First-principles data

| compound | system | method | remark | E_vac − E_VBM [eV] |
|---|---|---|---|---|
| Si₂AsP | freestanding sheet, +4% biaxial strain in its plane | revTPSS | doubtful | 5.7 |
| W₂MoS₆ | freestanding sheet, -0.5% biaxial strain in its plane | rVV10 | - | 5.9 |
| Ge₂PBr | freestanding sheet, -2.4% uniaxial strain along a shortest lattice vector | SCAN | - | 5.7 |
| Cu₂MnBr₆ | freestanding sheet, +1.5% biaxial strain in its plane | DFT-PBE | - | 6.1 |
| InGaS2 | sheet, +1% biaxial strain in its plane | optB86b-vdW | doubtful | 6.6 |
| InSe | sheet | DFT (r2SCAN) | - | 6.2 |
| GaSe | sheet | AM05 | - | 5.8 |
| aluminum nitride | freestanding sheet | DFT (LDA) | - | 5.6 |
| manganese(II) fluoride | freestanding sheet | PBEsol+U | - | 7.0 |
| Sn₃BiSb₅Te₁₂ | freestanding sheet | DFT (r2SCAN) | - | 5.0 |
| gallium(II) sulfide | freestanding sheet, +1% uniaxial strain in its plane, at right angles to a shortest lattice vector | PBE+D3(BJ) | - | 6.2 |
| CdSeMoO₆ | freestanding sheet | DFT (LDA) | - | 8.6 |
| CdSn3O4 | sheet, -2% uniaxial strain in its plane, at right angles to a shortest lattice vector | DFT-PBEsol | doubtful | 4.5 |
| Mo₂S₃Te | freestanding sheet | DFT (r2SCAN) | - | 5.6 |
| InSbSeTe2 | sheet, on the lattice of BiSbSeTe2 | HSE06@PBE | doubtful | 5.3 |
| Sb₄S₃SeTe₂ | freestanding sheet, +2% uniaxial strain along a shortest lattice vector | hybrid DFT (HSE06) | doubtful | 5.5 |
| Zn₃CoBr₈ | freestanding sheet | DFT (r2SCAN) | - | 7.0 |
| tin monoxide | freestanding sheet, +1.2% uniaxial strain along a shortest lattice vector | DFT-PBE | - | 5.4 |
| InGaSSe | sheet | DFT-PBE | doubtful | 6.0 |
| MoSeTe | sheet, +4.8% biaxial strain in its plane | HSEsol | doubtful | 5.9 |
| HfSSe | freestanding sheet, -0.8% uniaxial strain along a shortest lattice vector | SCAN | - | 5.9 |
| PbSe | sheet | LAK | - | 4.5 |
| BaSb₂Te₄ | freestanding sheet, on the lattice of PbSb2Te4 | DFT (r2SCAN) | - | 5.3 |
| MoWTe₄ | freestanding sheet | DFT (r2SCAN) | - | 4.9 |